DFT results

| crystal | symmetry | system | theory | result |
|---|---|---|---|---|
| ordered Sc$_{0.5}$Al$_{0.5}$N | R-3m, No. 166 | -2.4% strain applied along the [11-20] axis | r²SCAN | cell volume per atom 9.7 A^3/atom |
| Cd$_3$Mg$_2$S$_3$Se$_2$ | R3m, No. 160 | biaxially strained by +1.5% in the (0001) plane | optB88-vdW | strain energy per atom 3.103 meV per atom; mean biaxial stress (tension positive) 1.289 GPa |
| BN | P-6m2 | at 1.5 GPa | rev-vdW-DF2 | lowest ω$_{opt}$(Γ) (< 0 if imaginary) 60.75 cm⁻¹ |
| AuAgPt$_2$ | P2/m, No. 10 | - | HISS | lowest ω$_{opt}$(Γ) (< 0 if imaginary) 66.36 cm⁻¹ |